compound & symmetry & case & theory & remark & result \\
\hline
A15 Nb₃In & - & vanadium substituting for niobium, 1 in 24 & PET-OMat-S (machine-learned potential) & - & substitution energy 0.27 eV \\
Hf1 P2 Sc2 & P4/mbm, tetragonal & - & PBEsol & - & density of states within about 0.4 eV of the Fermi level 0.683 states/eV per atom \\
SrInBi2 & P4/mmm & neutral In vacancy, 32-atom cell, from the pure elements & PBEsol & doubtful & formation energy 0.38 eV \\
In2Sb4Se4Te5 & Cm & sheet, 2 layers & r2SCAN+D3(BJ) & - & ionization potential 5.28 eV \\
Ag1 Cd1 Cs1 Te2 & I4̄m2, tetragonal & (1 0 0) surface plane, 6.8 Å film & r2SCAN & - & electron affinity 3.28 eV \\
Cu3 Pt1 & I4/mmm, tetragonal & (1 0 0) surface plane, 7.4 Å film & MEAM (force field) & - & surface energy 1.67 J/m2 \\
Ta5Co & Cmmm & (010) surface, 6.6 Å film & r2SCAN & - & surface energy 2.76 J/m2 \\
ordered Hf₀.₅Ti₀.₅ZrSeO₅ & Cm, monoclinic & - & HSE06+D3(BJ) & doubtful: it includes the strain energy of another functional's geometry & energy of mixing from HfZrSeO5 and TiZrSeO5 in the Pm structure -6.823 meV/atom \\
Hf4 In1 Te8 & R3̄m, rhombohedral & - & HSE06 & - & density of states within about 0.4 eV of the Fermi level 0.279 states/eV per atom \\
SrMgRh4 & F-43m & Cu substituting for Rh, 25% Cu & LDA & - & density of states within about 0.4 eV of the Fermi level 0.927 states/eV per atom \\
Ga3 In3 Se1 Te5 & Cm, monoclinic & aluminum substituting for gallium (site 2 of 3), 1 in 9 & r2SCAN+D3(BJ) & - & lattice constant a 18.16 Å; lattice constant b 4.140 Å; lattice constant c 10.68 Å; mean distance from the doped site to its 4 nearest neighbours 2.591 Å; change in volume per atom 0.131 % \\
Hf6 Pt1 Se2 & P6̄2m, hexagonal & (101̄0) surface plane, 12.8 Å film & PBEsol & - & work function 3.81 eV \\